First-principles data

| Crystal | Symmetry | System | Functional | Remark | G_ball/W (ΔEF = -0.2 eV) [G₀/nm] | G_ball/W (ΔEF = -0.1 eV) [G₀/nm] | G_ball/W (ΔEF = +0.1 eV) [G₀/nm] | G_ball/W (ΔEF = +0.2 eV) [G₀/nm] |
|---|---|---|---|---|---|---|---|---|
| Ta2Si | I4/mcm | free-standing 1.6 nm thick (110) film, 15 atomic layers, both faces Ta-terminated and cut 0.75 Å above the next Si layer, 300 K, current along [001] | PBEsol on rescaled r²SCAN geometries | not checked against measurements | 11.0 | 12.5 | 11.6 | 9.30 |
| tetragonal Mo2N | I4_1/amd | freestanding 0.21 nm (100) film, conduction along [010] at 300 K, thickness of 1 atomic plane | PBEsol on rescaled r²SCAN geometries | not checked against measurements | 5.38 | 5.41 | 3.29 | 2.78 |
| cubic AlPt | P2_13 | freestanding 0.73 nm (100) film, 6-atomic-layer slab, both sides Al/Pt-terminated and cleaved 0.92 Å above the next Al/Pt plane, top side covered by an ordered F overlayer (4.2 atoms nm⁻²), at 300 K, current parallel to the less conductive in-plane <100> axis | RPBE on rescaled r²SCAN geometries | not checked against measurements | 3.51 | 3.28 | 3.98 | 4.60 |
| tetragonal NbAs | I4_1md | freestanding 2.95 nm (001) film, 20-atomic-layer asymmetric slab, ordered H adsorption on the Nb-terminated top side at 8.3 × 10¹⁴ atoms/cm², 300 K, conduction along the high-conductance in-plane <100> axis | RPBE on rescaled r²SCAN geometries | not checked against measurements; functionals differ widely on its moments | 13.3 | 12.8 | 5.88 | 5.01 |